DFT-r2SCAN gives Ag4Ce3Sn4 [Immm, No. 71] a DOS(E_F) (with SOC) of 0.28 per eV per atom.

r²SCAN+rVV10 gives Mg5ZnCl12 [C2/m] an electron effective mass parallel to the layers of 0.93 m_0, an electron DOS effective mass of 1.0 m_0, an effective density of states at the conduction band edge at room temperature of 2.5e+19 cm^-3, an energy difference between the first and second conduction bands of 1.12 eV, a hole effective mass m_p* of 3.6 m_0 and a m_h* (∥ layers) of 8.7 m_0.

DFT-r2SCAN gives LiLa2PtO6 [P21/c] a ħω_p of 0.63 eV, an rms Fermi velocity ⟨v_F²⟩^(1/2) of 0.79 ×10⁵ m/s, a ρ·λ of 110 ×10⁻¹⁶ Ω m², a plasma frequency along the direction where it is lowest of 0.40 eV, a maximum plasma energy ħω_p of 0.76 eV and a ρ × λ (best axis) of 82.2 ×10⁻¹⁶ Ω m².

DFT-r2SCAN gives CuO4Rh2 [I41/amd, No. 141] an avg. Bader vol. (Cu) of 11.8 Å³, an avg. Bader vol. (Rh) of 11.4 Å³ and an avg. Bader vol. (O) of 10.4 Å³.

r²SCAN+rVV10 gives Cs2Se6Sm2U [C2/m, No. 12] a largest sphere-integrated spin magnetic moment (4f moments omitted) of 1.98 μ_B.

DFT-r2SCAN predicts that BaIn7Mg5 [Imm2, No. 44] has a lightness in the CIE L*a*b* color space of 89, a CIELAB a* of -1, a b* coordinate in CIELAB colour space of -2 and a colour coordinate C* (CIELAB) of 2.

DFT-HSE06 gives NiRuS4 [P21/c] a calculated band gap E_g of 1.64 eV.

DFT-r2SCAN predicts that K2HfTe3O12 [R-3m] has a mean Bader effective charge Q_B of K of 0.92 e, a mean Bader effective charge Q_B of Hf of 2.77 e, a mean Bader effective charge Q_B of Te of 3.52 e and a mean Bader effective charge Q_B of O of -1.27 e.